According to Boltzmann equation in the hybrid HSE06, Ba3Nb4O12 (Im-3m) has a relative coherence contribution to the lattice thermal conductivity at 300 K (BTE, HSE06) of 8.48 % and a mode-averaged phonon linewidth normalized by frequency at 300 K with the HSE06 hybrid functional of 1.9 %.

According to Boltzmann equation in the hybrid HSE06, RuLaCa₂O₆ (#7) has a relative coherence contribution to the lattice thermal conductivity at 300 K (BTE, HSE06) of 23.36 % and a mode-averaged phonon linewidth normalized by frequency at 300 K with the HSE06 hybrid functional of 3.4 %.